Simulation summary

Compound & Symmetry & System & Theory & Remark & Result \\
\hline
silicon vacancy close to the Si(001)/HfO2 interface & - & 4.6 Å into the Si from interface 2, the lower (001) face of Si against HfO2, at a site bonded to 4 Si, Fermi level at the VBM of Si, against Si & r2SCAN meta-GGA & one site in one model; the defect moves or rebonds away from this site; not converged with the cell's size; not checked against measurements & defect formation energy in charge state -2 4.80 eV \\
Ir (iridium) & #225 & triangle-shaped iridium nanoisland containing 10 atoms on the (111) terrace, unreconstructed, one layer high on the crystal's own sites, 6×6 cell, bounded by B steps (triangular microfacets) & DFT (PBEsol) & - & workfunction 5.13 eV \\
β-silicon nitride & - & Nb incorporated on the Si sublattice (Nb_Si) & r2SCAN with HSE06 band edges & a charge may not be stable; the carriers may be the host's own; a further charge may be stable; this method missed its lab check & lowest thermodynamically stable charge state -4 e \\
amorphous ternary oxide containing gallium and zinc in a mole ratio of 1 to 5 & - & O atom (bonded to 4 Zn; 1.91 Å from the defect) at interstitial H (charge +1; as a hydroxyl; nearest metals Zn at 2.4 Å, Zn at 2.5 Å, Zn at 2.6 Å, Zn at 2.8 Å and Zn at 2.8 Å) & r2SCAN meta-GGA & not checked against measurements; a learned potential made the glass; without the cell's charged background, about 0.2 eV higher per unit of positive charge; with the core hole its sign may differ & O 1s XPS binding energy shift (initial-state approximation) referenced to the mean of all O sites in the defect-free film -0.02 eV; initial-state O 1s core-level binding energy shift relative to the same atom in the defect-free structure 0.15 eV \\
bare RuO2(110) & - & reaction H2O → OH* + H* (dissociative adsorption), 1.18 nm² cell & r2SCAN+rVV10 & r2SCAN+rVV10's magnetism here may be an artefact & q_Bader of the reacting Ru atom at the TS 1.84 e; q_Bader of the reacting H atom at the TS 0.63 e \\
C & Fd-3m & Mg on C's site next to Sn on C's site, in its lowest form at each charge & HSE06 hybrid DFT & - & E_f(strained) − E_f(unstrained) for q = +1 at E_F = E_VBM, hydrostatic ΔV/V_0 = -1.5% 982 meV; E_f(strained) − E_f(unstrained) for q = +1 at E_F = E_VBM, hydrostatic ΔV/V_0 = +1.5% -959 meV; ΔE_f at -2% biaxial strain in the (001) plane, lowest-energy defect orientation, q = +1, E_F = E_VBM 2386 meV; ΔE_f at +2% biaxial strain in the (001) plane, lowest-energy defect orientation, q = +1, E_F = E_VBM -2044 meV; formation energy at -1% strain under [110] uniaxial stress relative to the unstrained crystal, charge state +1, energetically most favourable orientation, Fermi level at the valence band maximum 450 meV; formation energy at +1% strain under [110] uniaxial stress relative to the unstrained crystal, charge state +1, energetically most favourable orientation, Fermi level at the valence band maximum -692 meV \\
a free-standing (01-11) film of 6 cation layers cut from hexagonal (P-3m1) La2O3 & - & indexed on a 3.9 × 3.9 × 6.1 Å cell, 2×1 cell, with 8 H2O taken up on each face per 55 Å² cell & r2SCAN on r2SCAN+rVV10 geometries & not checked against measurements; some molecules are loosely bound and turn easily; sensitive to the arrangement of H & absolute value of the vacuum-level discontinuity across the film 0.00 eV \\
Bi_2 on hydroxylated monoclinic HfO2(-111) (2.3 terminal, 2.3 bridging OH per nm²) & - & lowest flat-lying form & r2SCAN+rVV10 & - & closest Bi···Bi contact within the cluster 2.78 Å; distance to the nearest surface O atom 2.37 Å; overall charge state of the cluster from Bader charge analysis 0.16 e; net Hirshfeld spin moment of the cluster 0.0 Bohr magnetons; cluster–support adhesion energy, E_adh (gas-phase cluster fixed in the adsorbed geometry as reference, positive for binding) 1.18 eV \\
bare CoSi2(111), ending in a Si-Co-Si trilayer & - & ordered monolayer of the thiol C4H10S (R-SH → RS* + ½ H2, R = butyl) & optB88-vdW on rev-vdW-DF2 geometries & not checked against measurements; a small difference, which magnifies errors & differential reaction energy per molecule from 3.28 to 4.10 molecules/nm² (negative = favorable) -1.2 eV; differential reaction energy per molecule from 4.10 to 5.47 molecules/nm² (negative = favorable) 0.0 eV \\
WN (tungsten mononitride) & #221 & K incorporated on the W sublattice (K_W) & RPBE on r2SCAN geometries & not checked against measurements & dissolution energy of K with elemental bulk K and W as reference states 7.53 eV \\
ordered Hf0.5Zr0.5O2 & #7 & interstitial H paired with C incorporated on the O sublattice (H_i–C_O), on the O site with 2 Hf + 2 Zr neighbours at a mean 2.19 Å, net spin 1 μB at charge -2 and 0 μB at charge -3, in a metastable form at charge -2 & HISS & one charge is never the lowest (negative U); such barriers missed their lab check, and real ones can be far lower & classical electron capture barrier at charge -2 from the configuration coordinate diagram 0.77 eV; Marcus barrier for electron capture in charge state -2 0.77 eV \\
the reaction COOH* → CO2* + H* on Al-terminated Ni2Al3(10-11) & - & - & rev-vdW-DF2 & - & length of the breaking O-H bond in the transition state 1.24 Å; abs(ν_imag) at the TS, rigid slab 1353 cm^-1; q_Bader(ads) at the TS -1.79 e; ZPE difference between transition state and initial state -0.20 eV \\